Within r²SCAN, Ni2Ga in P63/mmc is found to have a magnetization M of 0.00 μB/atom.